DFT results

crystal & symmetry & case & theory & remark & result \\
\hline
polar o-ZrO2 with 6.25% of the cations replaced by Ti & - & (111) film, -1% biaxial strain, one Zr30Ti2O64 SQS, lowest-barrier unconstrained switching path found, 32 f.u. & HSE06 on r2SCAN+rVV10 geometries & - & theoretical band gap (at the transition state) 5.0 eV \\
MgO & Fm-3m & decohesion between adjacent (210) planes, cleaved between atomic layers 0.94 Å apart, each surface terminated by both Mg and O & PBEsol on rescaled r2SCAN geometries & not checked against measurements & work of cleavage into two relaxed (1×1) surfaces 3.49 J/m²; unrelaxed cleavage energy (total for both faces) 4.01 J/m²; critical stress σ_c for rigid cleavage, estimated at the r²SCAN peak-stress opening 27.5 GPa \\
neutral Br atom interacting with a neutral Rb atom in vacuum & - & lowest-energy state found, zero impact parameter, as a function of c.m. collision energy & scalar-relativistic CCSD(T) & not checked against measurements & minimum internuclear distance at a collision energy of 1000 eV 0.622 angstrom \\
gaseous B(SiMe3)Cl2 & - & name: dichloro(trimethylsilyl)borane & CCSD(T)//ωB97X-D3(BJ) & not checked against measurements & vertical IE 9.81 eV; IP_ad 8.90 eV; EA_vert 0.16 eV; EA_adiab 0.60 eV; vertical detachment energy of the anion 1.12 eV \\
gaseous MoClBr3⁺ & - & cation of: tribromochloromolybdenum & ωB97M-V//ωB97X-D3(BJ) & - & ground-state multiplicity 2 \\
amorphous InGaZnO4 (cooled at 270 K/ps) & - & O atom (bonded to 1 In and 2 Ga at 1.85 to 2.15 Å), defect-free, quenched sample 1 & r2SCAN with semicore states & such values missed their lab check; a learned potential made the glass & ¹⁷O quadrupolar coupling constant C_Q 6.42 MHz \\
first transition state in the aqueous cleavage of the Si-O bond of SiH2(OH)-OSiH3 (a cluster model of hydrogen silsesquioxane) by OH⁻ & - & 3 further explicit waters, etchant at 1 mol/L, associative path; at this point: Si-O forms and 2 H transfers & B3LYP-D4/C-PCM & - & Si(central)–O(leaving) bond length 1.706 angstrom; imag. freq. (abs. value) 793 cm^-1; forming Si–O bond distance 2.281 angstrom; angle θ between the incipient bond and the bond to the leaving group (LG) 176 ° \\
gas-phase reaction ZnCl(NMe2) → ZnCl + NMe2 & - & - & a collision-limit estimate on PBE0-D3(BJ) & not checked against measurements & upper-limit estimate of log10(k_∞ / s⁻¹) at T = 200 °C -10.2; upper-limit estimate of log10(k_∞ / s⁻¹) at T = 300 °C -5.2; upper-limit estimate of log10(k_∞ / s⁻¹) at T = 400 °C -1.7 \\
surface-hydroxylated m-HfO2(-111) (2.3 OH_t and 2.3 OH_br per nm²) & - & Ru atom (bonded to 4 O, and to 2 O of the surface) of intact adsorbed RuO4, surface concentration Γ = 0.76 nm⁻² & r2SCAN on r2SCAN+rVV10 geometries & less sure, as electrons probably drifted into a level that the hole pulls down & Bader charge of Ru with the core hole (hole charge included) 1.71 e; increase in the adsorbate's Bader electron population with the core hole (an overestimate of the charge transfer) 0.74 \\
amorphous SiO2 surface with an OH density of 4.1 nm⁻² & - & full inhibitor layer of pyridine (bound by pyridine → pyridine*), grafting density 2.1 molecules/nm², 1.45 nm² simulation cell & optB88-vdW//r2SCAN+rVV10 & r2SCAN+rVV10 missed its lab check on layers' densities and losses; one more molecule would fit; one patch of a glass that a learned potential made; the slab has a lower form; this layer may not form & mean reaction energy per molecule -1.07 eV; reaction energy of putting back the most weakly held molecule -0.92 eV \\
O_i defect in amorphous In-Ga-Zn oxide, cation ratio In:Ga:Zn = 3:1:1 & - & site giving a peroxo group in the 0 state, bound through one O to two In at 2.11 and 2.11 Å and through the other to Zn at 2.06 Å and In at 2.15 Å & HSE06 (relaxed in HSE06) & a learned potential made the glass; not checked against measurements, and a related check on crystals missed; one site in one model; a lower form of another sort isn't counted & effective U parameter (correlation energy) -1.22 eV \\
dissociation of an isolated GaClBr2 molecule into GaBr2 and Cl⁻ upon capture of a free electron & - & - & B2GP-PLYP-D3(BJ)//ωB97X-D3(BJ) & not checked against measurements & thermodynamic threshold (T = 0 K) 0.51 eV \\